Compound; Space group; System; Method; Result
rhombohedral K2La2IrO7; No. 167; 193Ir Mössbauer spectroscopy; r²SCAN; isomer shift against Ir metal (Ir) 1.05 mm/s
InGeIrO6; P-31c; 193Ir Mössbauer spectrum; r²SCAN; isomer shift against Ir metal (Ir) -0.15 mm/s
La2FeIrSi4; Amm2; 193Ir Mössbauer spectrum; r²SCAN; isomer shift against Ir metal (Ir) 0.37 mm/s
orthorhombic Ca2IrPtZn; No. 44; 193Ir Mössbauer spectroscopy; r²SCAN; isomer shift against Ir metal (Ir) 1.17 mm/s
TiIrPdAl; F-43m; 193Ir Mössbauer spectrum; r²SCAN; "isomer shift against Ir metal (Ir) 1.15 mm/s; quadrupole splitting (Ir) 0.00 mm/s"
monoclinic IrPd3B2; No. 6; 193Ir Mössbauer spectroscopy; r²SCAN; isomer shift against Ir metal (Ir) -0.50 mm/s
trigonal BaInIrO6; No. 149; 193Ir Mössbauer spectroscopy; r²SCAN; isomer shift against Ir metal (Ir) 1.60 mm/s
Sc3IrGa2; P4/mmm; 193Ir Mössbauer spectrum; r²SCAN; isomer shift against Ir metal (Ir) 1.35 mm/s
monoclinic MgIrP; No. 14; 193Ir Mössbauer spectroscopy; r²SCAN; isomer shift against Ir metal (Ir) -0.19 mm/s
tetragonal Ca2IrPd3Ge4; No. 115; 193Ir Mössbauer spectroscopy; r²SCAN; isomer shift against Ir metal (Ir) -0.32 mm/s
tetragonal MgIr4B4; No. 86; 193Ir Mössbauer spectroscopy; r²SCAN; isomer shift against Ir metal (Ir) 0.01 mm/s
cubic Fe3Ir; No. 225; 193Ir Mössbauer spectroscopy; r²SCAN; "isomer shift against Ir metal (Ir) 0.70 mm/s; quadrupole splitting (Ir) 0.00 mm/s"
Ta2Ir2AlSb; I-42d; 193Ir Mössbauer spectrum; r²SCAN; isomer shift against Ir metal (Ir) 1.57 mm/s
tetragonal Ca2Rh3IrGe4; No. 115; 193Ir Mössbauer spectroscopy; r²SCAN; isomer shift against Ir metal (Ir) -0.53 mm/s
Ca4IrAu; C2/c; 193Ir Mössbauer spectrum; r²SCAN; isomer shift against Ir metal (Ir) 1.76 mm/s
rhombohedral SrIr3Si7; No. 167; 193Ir Mössbauer spectroscopy; r²SCAN; isomer shift against Ir metal (Ir) 0.38 mm/s